First-principles data

* ZnGeSiO5 (Pnnm): DFT (r2SCAN) density ρ 4.37 g/cc, formation energy with respect to competing phases 149 meV/atom, E_coh 5.12 eV atom⁻¹
* Ni3HfO5 (P-1): r2SCAN+U magnetic moment per atom 0.00 μB per atom
* Ir4PtBe16Ge3 (P-43m): DFT (r2SCAN) bulk modulus 189 GPa
* AuZn2In (Pmmn): hybrid DFT (HSE06) calculated bandgap 0.00 eV
* Sr2AlS3 (P2/c): DFT (r2SCAN) E_f -1.92 eV atom⁻¹
* CoNbTe2 (P2_1/c): DFT (r2SCAN) magnetic moment per atom 0.00 μB per atom
* Sc2W (Fd-3m): DFT (r2SCAN) density ρ 7.23 g/cc, formation energy with respect to competing phases 404 meV/atom, E_coh 4.94 eV atom⁻¹, density of states at the Fermi level 1.14 per eV per atom
* beta-cristobalite SiO2 (Fd-3m): hybrid DFT (HSE06) E_f -2.92 eV atom⁻¹; vs experimental value: formation enthalpy = -905.5 kJ/mol (high cristobalite, 298 K)
* NH4CrCl3 (P2_1/c): r2SCAN+rVV10 E_f -0.96 eV atom⁻¹
* Cu2ZrO4 (I4_1/a): DFT (r2SCAN) largest atomic magnetic moment 0.61 μB, magnetization 0.00 T, energetic preference for ferromagnetism over the lowest-lying alternative ordering -4 meV per magnetic atom
* Ni2WO6 (Pbcn): r2SCAN+U E_f -1.44 eV atom⁻¹
* NbFeGe (210) (Pnma): DFT (r2SCAN) workfunction 4.57 eV
* MoMn5C2 (Cmmm): DFT (r2SCAN) bulk modulus 145 GPa
* AgAu5Se3 (C2/m): r2SCAN+rVV10 E_f -0.05 eV atom⁻¹
* BaYGe2 (P2_1/m): DFT (r2SCAN) cell volume per atom 27.1 Å³ per atom
* ordered KHg0.5Zn0.5H2 (I-42m): DFT (r2SCAN) E_f -0.21 eV atom⁻¹
* Sr2VO4F (P2_1/c): DFT (r2SCAN) magnetic moment per atom 0.00 μB per atom
* Ta2NiH3 (Cc), compare: mixture: DFT (PBEsol) volume V from the PBE functional revised for solids (PBEsol) 8.68 Å³ per atom, E_f (PBEsol) -0.258 eV atom⁻¹
* Ba3Fe2Sc2As2O5 (I4/mmm): DFT (r2SCAN) shear modulus G 52 GPa, Young's modulus (Y) 131 GPa
* Fe2OsAl (F-43m): DFT (r2SCAN) cell volume per atom 12.9 Å³ per atom
* CdGaAsO (Pca2_1): PET-MAD, harmonic, on a structure that the potential relaxed and DFT didn't frequency of the softest zone-centre optic mode with a machine-learning interatomic potential (negative when imaginary) 22 cm-1, highest Γ-point phonon frequency without LO-TO splitting (machine-learning potential) 626 cm-1, minimum phonon frequency over cell-doubling q-points with a machine-learned interatomic potential (negative values denote imaginary frequencies) -93 cm-1, MLIP minimum phonon frequency ω_min (negative if imaginary, otherwise 0) -93 cm-1, highest phonon frequency from a machine-learned interatomic potential 633 cm-1
* IrTa2O7 (Pnma): r2SCAN+rVV10 E_f -2.43 eV atom⁻¹
* BiWO4 (P2_1/c): r2SCAN+U magnetic moment per atom 0.17 μB per atom
* Ni3As2 (Imm2): r2SCAN+rVV10 cell volume per atom 13.2 Å³ per atom
* ZnMn4O5 (I-4): LDA+U, by the generalised Bloch theorem spin-spiral wavelength λ (generalised Bloch theorem) 16 angstrom
* Au2(Se2)2(S2O6) (C2/m), no spin: r2SCAN+rVV10 density ρ 5.69 g/cc, E_coh 3.63 eV atom⁻¹
* Au2TiSi (P2_1/m): DFT (r2SCAN) density ρ 11.99 g/cc, formation energy with respect to competing phases 42 meV/atom, E_coh 4.41 eV atom⁻¹, density of states at the Fermi level 0.31 per eV per atom
* Tl(OH)3 (R-3): r2SCAN+rVV10 magnetic moment per atom 0.00 μB per atom
* GaCrGeS5 (P1): r2SCAN+rVV10 E_f -0.72 eV atom⁻¹
* La6Fe2Ga (Immm): DFT (r2SCAN) E_f -0.05 eV atom⁻¹
* Y2Zn2O5 (Pnma): DFT (r2SCAN) density ρ 5.69 g/cc, formation energy with respect to competing phases 101 meV/atom, E_coh 5.60 eV atom⁻¹
* Co3ZnGa3 (Pmc2_1): DFT (r2SCAN) density ρ 8.34 g/cc, formation energy with respect to competing phases 19 meV/atom, E_coh 3.60 eV atom⁻¹, density of states at the Fermi level 0.26 per eV per atom